First-principles data

Formula & Symmetry & Case & Method & Result \\
\hline
Heusler FeCo2In & Fm-3m & - & revPBE & average electron speed at the Fermi level 4.351 10⁵ m/s; largest local magnetic moment (spin contribution) 2.915 Bohr magnetons \\
ordered CdS$_{0.5}$Se$_{0.25}$Te$_{0.25}$ & R3m & +1% biaxial strain in the (0001) plane & Stillinger-Weber (force field) & E(ε) − E(0) 1.873 meV atom⁻¹; ⟨σ$_∥$⟩ (tension positive) 1.053 GPa \\
BaSi6N8 & Imm2 & +1% biaxial strain in the (100) plane & HSE06@PBE & calculated smallest direct gap 4.929 eV \\
InAl$_2$N$_3$ & Cc & - & DFT (PBE) & m$_e$* 0.24 m_0 \\
SnCdO$_2$ & Pm & on the lattice of SnZnO2 & PBE+D3(BJ) & mean nearest-neighbour (NN) spacing 2.067 angstrom; mean distance d$_{avg}$ of the 3 nearest atoms from the Cd site 2.218 angstrom \\
Rb2LiBiCl6 & P4/mmm & - & DFT-LDA & m$_h$* (harmonic average over directions) 0.199 m_0 \\
ordered ZrSe$_{0.5}$Te$_{1.5}$ & P3m1 & - & PBE+D3(BJ) & average volume per atom 28 A^3/atom \\
smithsonite (ZnCO$_3$) & R$\bar{3}$c & - & DFT (PBEsol) & calculated smallest direct gap 4.586 eV \\